Calculations on the point defect H_{N} in alpha-Si₃N₄ (on the 2a site with 3 Si neighbours at a mean 1.73 Å) with DD-RSH-CAM yield a distance from the H atom to its nearest neighbour, Si (charge +2) of 1.94 Å, a displacement of the H atom from the lattice site (charge +2) of 0.03 Å, a distance from the H atom to its nearest neighbour, Si (charge 0) of 1.42 Å, a displacement of the H atom from the lattice site (charge 0) of 0.68 Å, a distance from the H atom to its nearest neighbour, Si (charge -1) of 1.45 Å and a displacement of the H atom from the lattice site (charge -1) of 0.82 Å.

Calculations on the point defect H_{Ge} in zinc-blende Ge₀.₅Si₀.₅ with HSE06 hybrid DFT yield a distance from the H atom to its nearest neighbour, Si (charge +1) of 1.50 Å, a displacement of the H atom from the lattice site (charge +1) of 1.01 Å, a distance from the H atom to its nearest neighbour, Si (charge 0) of 1.50 Å, a displacement of the H atom from the lattice site (charge 0) of 1.01 Å, a distance from the H atom to its nearest neighbour, Si (charge -1) of 1.54 Å and a displacement of the H atom from the lattice site (charge -1) of 1.09 Å.

Calculations on the point defect H_{C} in 4H-SiC (on the 2a site with 4 Si neighbours at a mean 1.89 Å) with HSE06 hybrid DFT yield a distance from the H atom to its nearest neighbour, Si (charge +3) of 1.97 Å, a displacement of the H atom from the lattice site (charge +3) of 0.24 Å, a distance from the H atom to its nearest neighbour, Si (charge +1) of 1.64 Å, a displacement of the H atom from the lattice site (charge +1) of 1.03 Å, a distance from the H atom to its nearest neighbour, Si (charge 0) of 1.62 Å and a displacement of the H atom from the lattice site (charge 0) of 0.93 Å.

Calculations on the point defect H_{N} in sinoite (Si₂ON₂) with r2SCAN meta-GGA yield a distance from the H atom to its nearest neighbour, Si (charge +2) of 1.66 Å, a displacement of the H atom from the lattice site (charge +2) of 0.35 Å, a distance from the H atom to its nearest neighbour, Si (charge 0) of 1.45 Å, a displacement of the H atom from the lattice site (charge 0) of 1.12 Å, a distance from the H atom to its nearest neighbour, Si (charge -2) of 1.82 Å and a displacement of the H atom from the lattice site (charge -2) of 1.31 Å.

Calculations on the point defect Hᵢ in Si with HSE06 hybrid DFT yield a distance from the H atom to its nearest neighbour, Si (charge +1) of 1.58 Å and a distance from the H atom to its nearest neighbour, Si (charge -1) of 1.71 Å.

With HSE06 hybrid DFT, we obtain for the point defect H_{O} in hafnon (HfSiO₄) a distance from the H atom to its nearest neighbour, Si (charge +1) of 1.53 Å, a displacement of the H atom from the lattice site (charge +1) of 0.23 Å, a distance from the H atom to its nearest neighbour, Hf (charge -1) of 1.92 Å and a displacement of the H atom from the lattice site (charge -1) of 1.10 Å.

Calculations on H on Ge's site in GeSi3 (space group P-4m2) (an ordered alloy) with DD-RSH-CAM yield a distance from the H atom to its nearest neighbour, Si (charge 0) of 1.48 Å, a displacement of the H atom from the lattice site (charge 0) of 1.03 Å, a distance from the H atom to its nearest neighbour, Si (charge -1) of 1.49 Å and a displacement of the H atom from the lattice site (charge -1) of 1.05 Å.